First-principles data

Q: What does transition-state theory on rev-vdW-DF2//r2SCAN+rVV10 give for the reaction BH3(g) + Cl* → BH2* + HCl(g) (exchange with a surface group; the two bonds swap partners) at a surface Si atom on Cl-covered Si(001)-2×1 (2.36 nm² cell) (remark: not checked against measurements)?
A: The common logarithm of the reaction rate in s⁻¹ per open site under 1 Torr of reactant gas at 400 °C is -7.7, the common logarithm of the reaction rate in s⁻¹ per open site under 1 Torr of reactant gas at 600 °C is -5.3, the common logarithm of the reaction rate in s⁻¹ per open site under 1 Torr of reactant gas at 800 °C is -3.7 and the common logarithm of the reaction rate in s⁻¹ per open site under 1 Torr of reactant gas at 1000 °C is -2.5.

Q: What does transition-state theory on HSE06-D3(BJ)//r2SCAN+rVV10 give for the reaction O-Si(nPr)(OMe)2* + H → O-Si(nPr)(OMe)* + MeOH (ligand's removal by a hydrogen atom; following O-H* + Si(nPr)(OMe)3 → O-Si(nPr)(OMe)2* + MeOH; the grafted Si is bonded to one O of the surface) on α-cristobalite SiO2(101) with 4.9 single silanols per nm² (1.63 nm² cell) (remark: not checked against measurements)?
A: The common logarithm of the barrier-crossing frequency per free site, in s⁻¹, from the gas at 1 Torr and 100 °C is -14.1, the common logarithm of the barrier-crossing frequency per free site, in s⁻¹, from the gas at 1 Torr and 200 °C is -10.0, the common logarithm of the barrier-crossing frequency per free site, in s⁻¹, from the gas at 1 Torr and 300 °C is -7.4 and the common logarithm of the barrier-crossing frequency per free site, in s⁻¹, from the gas at 1 Torr and 400 °C is -5.6.